Calculated properties

Ir(hfac)(CO)2 adsorbed on Ir(211) precovered with 2.2 Si per nm², 1.82 nm² cell, hfac: hexafluoroacetylacetonate / rev-vdW-DF2 / maximum C-O bond length within the adsorbate: 1.35 angstrom / r_max(C–C), adsorbate-internal bonds: 1.55 angstrom / length of the Ir–O bond in the adsorbed state: 2.17 angstrom / maximum C-F bond length within the adsorbate: 1.36 angstrom
plasma-free ALD of Rh metal on Rh(111) with [RhCl(PF₃)₂]2 and B₂H₆, doses: 10 Pa for 2 s then 100 Pa for 10 s, with 5 s purges / a mean-field microkinetic model on RPBE//rev-vdW-DF2 (worse than guessing on published processes) (remark: this model missed its lab check; saturation is unsure, as dense layers rebuild the surface; unlimited, CVD-like growth from an endless supply of gas; growth counts as unlimited only by its amount, and may be saturated) / net Rh gain per ALD cycle at a substrate temperature of 100 °C: 45 atoms/nm²
4H-SiC, Al–Al defect pair (Al_{Si}–Al_{Si}), 4H polytype, charge -1, spin 1/2, on the hexagonal site of Si and the hexagonal site of Si, about Cs symmetry, nucleus: C with 4 Si at 1.87 to 1.89 Å, 2.99 Å from the atom with the most spin, mean of 2 alike / DD-PBE0 on HSE06 geometries / ¹³C Fermi contact term a: 1.36 MHz / ¹³C anisotropic hyperfine parameter b (A∥ = a + 2b): 2.56 MHz / ∫(ρ↑ − ρ↓) dV over the atom's Voronoi cell: 0.021 electrons
amorphous Ga-Zn-O with Ga:Zn = 1:5, O atom (bonded to 4 Zn; 3.55 Å from the defect) at interstitial H (charge +1; as a hydroxyl; nearest metals Zn at 2.4 Å, Zn at 2.5 Å, Zn at 2.5 Å, Zn at 2.6 Å and Zn at 2.8 Å) / HSE06 on r²SCAN geometries (remark: such values missed their lab check; a learned potential made the glass; includes a lasting rearrangement of the glass; the sign means little, as η is near 1) / ¹⁷O NMR quadrupolar coupling parameter C_Q: 2.52 MHz
reaction SiH2I2* → SiH2I* + I* on Si-terminated PtSi(011) (axes b < a < c) precovered with 4.4 PF3 per nm², 1.58 nm² cell / optB88-vdW//rev-vdW-DF2 (remark: the same calculation in rev-vdW-DF2 missed its lab check on clean surfaces' barriers; the layer rearranges into a lower form than its reference; an adsorbed state may be short-lived; the surface itself rearranges; the layer rearranges into a higher form than its reference, and a lower one may exist; the layer has a lower arrangement that the search missed; the search may have missed a lower arrangement of the layer) / reverse barrier height, Eb,rev, from products at infinite separation on the surface: 1.37 eV
interstitial O in amorphous In-Ga-Zn oxide (In:Ga:Zn = 3:1:1), at a site where it rests at charge 0 as a peroxide ion, with O bonded to Zn at 1.99 Å, In at 2.18 Å, and O bonded to In at 2.15 Å, In at 2.24 Å, In at 2.64 Å / DD-PBE0 (remark: a learned potential made the glass; not checked against measurements, and a related check on crystals missed; a single hole may be bound too weakly; one site in one model; includes a lasting rearrangement of the glass) / effective Hubbard correlation energy U of the defect: -1.09 eV
SiH₂I₂* → SiH₂I* + I* on Ni/Si-terminated NiSi(111) with 1.9 acac per nm², 1.54 nm² cell, acac: acetylacetonate / harmonic transition-state theory on rev-vdW-DF2 (remark: this method missed its lab check on clean surfaces' barriers; no saddle was found on the path) / log10 of the forward rate constant in s⁻¹ at 200 °C: 12.1 / log10 of the forward rate constant in s⁻¹ at 300 °C: 12.4 / log10 of the forward rate constant in s⁻¹ at 400 °C: 12.6 / 300 °C reverse rate constant per site at unit coverages, log10(k/s⁻¹): 1.0
amorphous In-Ga oxide (In:Ga = 1:2), O atom (bonded to 1 In and 2 Ga at 1.87 to 2.14 Å), defect-free, quenched sample 8 / LAK on r²SCAN geometries (remark: such values missed their lab check; a learned potential made the glass) / ¹⁷O NMR quadrupolar coupling parameter C_Q: 2.67 MHz
amorphous In-Zn-O with In:Zn = 1:3, O atom (neighbours Zn at 1.85 Å (which has 3 O), Zn at 1.89 Å (4 O), Zn at 1.89 Å (4 O); 3.74 Å from the defect) at an O vacancy (charge 0; the missing O was bonded to 1 In and 3 Zn; nearest metals Zn at 1.8 Å, Zn at 1.9 Å, In at 2.2 Å, Zn at 2.8 Å and Zn at 3.4 Å), 1 eV broadening, energy scale calibrated to ZnO's measured peak / LAK with a full core hole on r²SCAN geometries (remark: not checked against measurements; a learned potential made the glass) / O K-edge XAS peak cross-section (1st of 4 peaks): 0.95 Mb / σ_abs at O K-edge peak 2 of 4: 0.86 Mb / O K-edge XAS peak height (absolute cross section, 3rd of 4 peaks): 0.47 Mb / O K-edge absorption cross section at the 4th of 4 peaks: 0.40 Mb
F interstitial in amorphous In-Ga-O (In:Ga = 2:1), at a site where it rests at charge -1 as a fluoride ion, with F bonded to Ga at 1.98 Å, In at 2.26 Å, Fermi level at the conduction band minimum, against ½F2 / HISS (remark: a learned potential made the glass; not checked against measurements; one site in one model) / energy of formation for charge state -1: -3.52 eV
α-cristobalite SiO2(101) with 4.9 single silanols per nm², C atom (bonded to 2 N and C; one of 2 alike) of intact adsorbed bis(N,N'-diisopropylacetamidinato)magnesium, coverage 0.61 per nm² / PBEsol ΔSCF on r²SCAN+rVV10 geometries (remark: its lab check passed, but had no case like this; at best metastable, as a reacted form is lower) / C 1s binding energy (referenced to the vacuum level of the adsorbate-free surface, calibrated to one measured line): 291.76 eV
an O vacancy with 2 N in place of 2 O beside it near the interface of amorphous Al2O3 on monolayer MoS2, 1.5 Å into the amorphous Al2O3 from interface 1 / TASK (remark: one site in one model; a metastable level in HSE06; includes a wider rearrangement of the stack; the same calculation in HSE06 missed its lab check) / +2/+1 transition energy above the valence-band top of single-layer MoS₂: 0.24 eV
MoSi2 in I4/mmm, V migration by the vacancy mechanism, on Mo's site, paired with a vacancy of Mo / PBEsol on r²SCAN geometries (remark: not checked against measurements; may not be converged with the cell's size) / impurity–vacancy binding energy (positive if attractive): 0.01 eV
zircon-type ZrSiO₄, Al–H defect pair (Al_{Si}–Hᵢ), charge -1, spin 1/2, about C1 symmetry, nucleus: O with 1 Si at 1.61 Å and 2 Zr at 2.21 to 2.22 Å, 2.22 Å from the atom with the most spin / PBEsol on HSE06 geometries (remark: this charge is never the stable one; the sign means little, as η is near 1) / CQ(¹⁷O): -2.37 MHz
bixbyite In2O3 in Ia-3, Sn on In's site next to Zn on In's site, charge +1, spin 1/2, on the In site with 6 O at a mean 2.19 Å and the In site with 6 O at a mean 2.19 Å, about C1 symmetry, nucleus: Zn with 4 O at 2.01 to 2.15 Å, part of the defect, 2.63 Å from the atom with the most spin / r²SCAN on HSE06 geometries (remark: a lower, rearranged state exists; the sign means little, as η is near 1) / eQV_zz/h (⁶⁷Zn): -9.69 MHz
amorphous Ga-Zn oxide (Ga:Zn = 5:1), O atom (bonded to 3 Ga; 3.64 Å from the defect) at an O vacancy (charge +2; the missing O was bonded to 3 Ga; nearest metals Ga at 1.9 Å, Ga at 2.6 Å, Ga at 2.8 Å, Ga at 3.0 Å and Ga at 3.0 Å) / HSE06 on r²SCAN geometries (remark: such values missed their lab check; a learned potential made the glass; includes a lasting rearrangement of the glass) / ¹⁷O NMR quadrupolar coupling parameter C_Q: 6.06 MHz